Computed values

When ordered In0.5Ga0.5Te in P3m1, no. 156 is calculated with optB88-vdW, the computed largest gap near E_F is 0.286 eV and the computed E_LUMO − E_HOMO is 0.286 eV. When Cl_i (q = 0) in ZrSHCl in R3m, no. 160 (28-atom cell) is calculated with r2SCAN+rVV10 (remark: doubtful: the moment doesn't fit the electron count, so bands are partly filled on this k-mesh), the computed largest gap near E_F is 2.217 eV and the computed E_LUMO − E_HOMO is 0.000 eV. We ran r2SCAN+rVV10 on wurtzite-derived BeSiN2 and found that its computed largest gap near E_F is 5.748 eV and its computed E_LUMO − E_HOMO is 5.748 eV. We ran BEEF-vdW on N_O in La4MnOS6 in P63mc, no. 186 (1 in 4) (remark: not the ground state) and found that its computed largest gap near E_F is 1.048 eV and its computed E_LUMO − E_HOMO is 0.000 eV.